compound, space group, system, theory, remark, result
Ag2CuGaS4, I-42m, -, r2SCAN, -, volumetric mass density 4.82 g/cc; formation energy ΔEcp relative to the most competing phases 74 meV per atom; cohesive energy (E_coh) 3.38 eV/atom; density of states at the Fermi energy 0.71 per eV per atom
KAlTe2, Fdd2, -, r²SCAN+rVV10, -, bulk modulus 21 GPa
MgSc2Se4, R3m, -, r²SCAN+rVV10, -, formation energy from the elements -1.76 eV/atom
BaHf6N9, P2/m, (10-1) facet, r2SCAN, perhaps lowered by a distortion, surface energy γ 0.94 J m-2
Bi7Ta3O18, P1, -, HSE06, -, calculated energy band gap 3.66 eV
KNi2P4, I4/mmm, -, r2SCAN, -, shear modulus G 43 GPa; modulus of elasticity 113 GPa
Ba2AlSbS5, Pnma, -, HSEsol, -, net magnetic moment μ 0.00 μB per atom
MgHf2ZrC2N2, I4/mmm, -, r2SCAN, -, formation energy from the elements -1.30 eV/atom
Ta3ZnN, Cmcm, -, r2SCAN, -, mean atomic volume 14.2 Å³ per atom
Sc14Sn3N13, R-3m, -, r²SCAN+rVV10, -, shear modulus G 120 GPa; modulus of elasticity 289 GPa
K2TaMo5Te6, Pm, -, r2SCAN, -, bulk modulus 29 GPa
Na2PdC2, P-3m1, -, r²SCAN+rVV10, -, volumetric mass density 3.33 g/cc; formation energy ΔEcp relative to the most competing phases 43 meV per atom; cohesive energy (E_coh) 4.42 eV/atom
Ti3NbGaGe7, Imm2, (001) facet, r2SCAN, -, surface energy γ 1.18 J m-2
Bi4InTe7, P-3m1, -, r²SCAN+rVV10, -, mean atomic volume 34.0 Å³ per atom
Ca2SnTe3, P-3m1, "(0001) facet, alternative slab cut", r²SCAN+rVV10, may be polar, surface energy γ 1.06 J m-2
Cs2MgGeTe2Se2, P-421m, -, HSEsol, -, calculated minimum vertical gap between the valence and conduction bands 2.15 eV; calculated E_gap with SO coupling 1.90 eV; volumetric mass density 4.71 g/cc; formation energy ΔEcp relative to the most competing phases 48 meV per atom
tantalum carbosulfide (Ta2CS2), P3m1, -, r²SCAN+rVV10, -, volumetric mass density 9.19 g/cc; formation energy ΔEcp relative to the most competing phases -55 meV per atom; cohesive energy (E_coh) 7.20 eV/atom; density of states at the Fermi energy 0.02 per eV per atom
BaLaGa3O7, Cmm2, -, HSE06, -, calculated energy band gap 5.12 eV
Ba5Sc2NbO9Br2, P4mm, -, "r²SCAN+rVV10, for its lowest face", -, surface energy γ 0.20 J m-2; electron work function 3.21 eV
K2BaGe4B14N14, P1, -, r2SCAN, -, volumetric mass density 2.62 g/cc; formation energy ΔEcp relative to the most competing phases 39 meV per atom; cohesive energy (E_coh) 6.09 eV/atom
tin(IV) carbonate (Sn(CO3)2), P21/c, -, r2SCAN, -, net magnetic moment μ 0.00 μB per atom
Y4C3, I-43d, -, r2SCAN, -, shear modulus G 28 GPa; modulus of elasticity 76 GPa
ScTi4N5, Immm, dilute Cu impurity, r2SCAN, -, solution energy of Cu 1.64 eV; enthalpy of solution of Cu at saturation 1.64 eV; Cu solute misfit volume ΔV 1.1 Å³; excess of the dissolution enthalpy at saturation over its element-referenced value 0.00 eV
Ti3TlC, Pm-3m, -, r2SCAN, -, area-averaged γ of the equilibrium crystal shape (ECS) 2.05 J m-2; fraction of the Wulff shape covered by the predominant {hkl} family 53 %; flatness of the equilibrium crystal shape 1; elongation ratio of the Wulff shape 1; particle sphericity from the Wulff construction 0.94; energy of formation of a 5 nm nanocrystal -0.285 eV/atom